Simulation summary

Crystal & System & Functional & Principal EFG component V_zz at Al [10²¹ V/m²] & EFG asymmetry parameter η at Al & NQCC of ²⁷Al [MHz] & Highest nuclear quadrupole resonance frequency of ²⁷Al [MHz] \\
\hline
low-temperature Mn4Al11 & element: Al & r2SCAN meta-GGA & -5.19 & 0.14 & 18.39 & 5.49 \\
T2-MgAl2C2 & element: Al & r2SCAN+rVV10 & 2.50 & 0.00 & 8.86 & 2.66 \\